compound & symmetry & method & volume per atom [Å^3/atom] \\
\hline
Pt3PdNi4 & P4mm & DFT-PBEsol & 12.8 \\